Calculated properties

Ca2MgRuO6 in P21/c, for T = 300 K
functional: DFT (r2SCAN)
phonon frequency at 50% of cumulative κ_lat (grain size 100 nm): 91 1/cm
phonon frequency at 90% of cumulative κ_lat (grain size 100 nm): 240 1/cm

BiGaRuO6 in P42nm, for T = 600 K
functional: DFT (r2SCAN)
phonon frequency at 50% of cumulative κ_lat (grain size 100 nm): 83 1/cm
phonon frequency at 90% of cumulative κ_lat (grain size 100 nm): 225 1/cm